reaction P2* → 2 P* on Al-terminated θ-CuAl2(001)
functional: rev-vdW-DF2
P-P distance in the transition state (breaking bond): 2.39 Å
magnitude of the transition state's imaginary frequency (rigid slab): 61 cm-1
net Bader charge on the adsorbate in the transition state: -2.35 e
zero-point correction to the forward barrier: -0.02 eV

P2_ad → 2 P_ad step on the Si-terminated (112) slab of tetragonal WSi2
functional: rev-vdW-DF2
remark: the surface itself rearranges
P-P distance in the transition state (breaking bond): 2.77 Å
magnitude of the transition state's imaginary frequency (rigid slab): 132 cm-1
net Bader charge on the adsorbate in the transition state: -1.59 e
zero-point correction to the forward barrier: -0.02 eV